Computed values

## LuScO3 (space group Pnma), (100) surface, 5.6 Å film
HSE06 hybrid DFT results
calculated lowest direct band-gap energy E_dir: 4.233 eV

## orthorhombic Ag₂CdS₂Se₂Si (space group Fmm2)
HSE06 hybrid DFT results
calculated maximum gap around the Fermi energy: 1.565 eV
calculated gap between the highest occupied and lowest unoccupied levels: 1.565 eV

## orthorhombic BaCaSe₃Zn (space group Cmcm), neutral Ca vacancy defect (Vac_{Ca}), 36-atom supercell
HSE06 hybrid DFT results
calculated maximum gap around the Fermi energy: 2.394 eV
calculated gap between the highest occupied and lowest unoccupied levels: 0.000 eV
total spin moment ms of the cell: 1.998 μ_B
largest local magnetic moment (spin contribution): 0.224 μ_B

## orthorhombic MgSr₅Zn₂ (space group Fmmm), neutral Mg on the Zn site (Mg_{Zn}), 32-atom supercell
DFT-LDA results
mean density of states in a window of roughly ±0.4 eV centred on EF: 1.147 states/eV per atom

## monoclinic Nb₅PtRu₆ (space group C2/m), Zr substituting for Nb (Zr_{Nb}) (site 3 of 3), 1 in every 10 substituted
vdW-DF-C09 results
mean density of states in a window of roughly ±0.4 eV centred on EF: 0.739 states/eV per atom

## tetragonal Ba₂NRuZn (space group P4/mmm), C substituting for N (C_{N}), 1 in every 6 substituted
DFT (PBEsol) results
substitution energy: 2.30 eV

## Ba4Zn6TlGaSn8 (space group I-42m)
PET-OMat-S (machine-learned potential) results
transverse acoustic velocity vT in polycrystalline form: 1.612 km s⁻¹
θD^el: 177.7 K

## orthorhombic As₂S₂Ti₇ (space group Imm2), O substituting for S (O_{S}), 1 in every 6 substituted
r2SCAN+rVV10 results
substitution energy: -0.10 eV

## C₂MoV, (10-10) slab, t ≈ 10 Å, outermost C atoms replaced with Ge
HSE06 hybrid DFT results
calculated bandgap: 0.00 eV

## CoPd, (0001) slab, roughly 8 Å in thickness, a {111} face of the cubic parent, outermost palladium substituted with silver
DFT-LDA results
WF: 4.99 eV

## tetragonal CuHfPd₂ (space group P4/mmm), (110) face, 4.7 Å thin film
r2SCAN meta-GGA results
nearest-neighbor distance averaged over all atoms: 2.591 Å
slab thickness between the outermost nuclei: 2.378 Å
closest atom–atom distance: 2.575 Å

## monoclinic AgAuNi₂Sn₄ (space group C2/m), (010) face, 6.1 Å thin film
HSE06 hybrid DFT results
WF: 4.23 eV

## tetragonal IrSi₃U (space group I4mm)
PBEsol+D3(BJ) results
mean density of states in a window of roughly ±0.2 eV centred on EF: 1.378 states/eV per atom
spin polarisation near the Fermi level: 66.65 %
largest local magnetic moment (spin contribution): 1.910 μ_B

## monoclinic Ge₃MoSiV (space group Cm)
PET-OMat-S (machine-learned potential) results
transverse acoustic velocity vT in polycrystalline form: 3.973 km s⁻¹
θD^el: 533.2 K

## α-strontium metasilicate
B3LYP results
calculated maximum gap around the Fermi energy: 6.770 eV
calculated gap between the highest occupied and lowest unoccupied levels: 6.770 eV

## monoclinic Ga₄S₂SeTe (space group Pm), two-dimensional structure, 3-layer stack
HISS results
calculated bandgap: 2.14 eV

## MgCo6P4 (space group P-6m2)
BEEF-vdW results
mean density of states in a window of roughly ±0.4 eV centred on EF: 0.613 states/eV per atom

## monoclinic Pb₃SSeTe (space group P2₁/m), (010) face, 8.7 Å thin film
WC results
EA: 3.52 eV

## trigonal NbS₇SeSn₃ (space group P3m1), Ga substituting for Sn (Ga_{Sn}) (site 3 of 3), 1 in every 9 substituted
DFT-LDA results
remark: doubtful: it includes the strain energy of another functional's geometry
substitution energy: 0.60 eV

## triclinic F₁₈Ga₃Nb₂V (space group P-1)
DFT (PBEsol) results
ΔEf: -2.67 eV per atom

## tetragonal Al₄NbTaTi₂ (space group I4/mmm)
HISS results
atomic volume: 16.2 A^3/atom

## Cs2PtF4Cl2 (space group I4/mmm), Ba substituting for Cs, 1 in 8
WC results
remark: doubtful
total spin moment ms of the cell: 0.000 μ_B
largest local magnetic moment (spin contribution): 0.000 μ_B

## rhombohedral yttrium oxychloride (YOCl) (space group R-3m), S substituting for Cl (S_{Cl}), 1 in every 8 substituted
r2SCAN+D3(BJ) results
remark: doubtful: differences from other cells or methods may come from unequal k-meshes, smearings or other settings
largest local magnetic moment (spin contribution): 0.714 μ_B

## Y3Zr3TaN8 (space group R-3m)
r2SCAN meta-GGA results
mean density of states in a window of roughly ±0.4 eV centred on EF: 0.157 states/eV per atom